Computed values

Within HSE06 hybrid DFT, Na2ZnSiSe4 (I-4) (at 4 GPa) is found to have a calculated E_g^dir of 3.318 eV and a direction-averaged hole mass m_h (harmonic mean) of 0.495 m_e. Mg2AgF5 (Cmcm) was studied in PBE0-1/3 (remark: without LO-TO splitting), where its ω_max(Γ) equals 535 1/cm. V3Se2Te4 (No. 187) was studied in v2-sregTM, where its total magnetic moment per atom equals 0.33 μ_B/atom. Within HSE06 hybrid DFT, HAlSO5 (No. 15) is found to have a calculated VBM–CBM gap of 8.24 eV.